ZrTi₂SnTe₈ [P2/m], In_Sn, 1-in-4 replacement by PBE+D3(BJ) -> lattice constant a 6.379 angstrom, b 7.798 angstrom, cell length c 6.759 angstrom, mean distance between the dopant and its 6 nearest neighbours 2.962 angstrom, relative change in volume per atom -0.226 %
ordered Sn₀.₅Ge₂.₅N₄ [R3̄m], O_N (next to 4 Ge), 1-in-16 replacement by PBEsol -> lattice constant a 5.919 angstrom, cell length c 14.75 angstrom, mean distance between the dopant and its 4 nearest neighbours 2.115 angstrom, relative change in volume per atom 1.436 %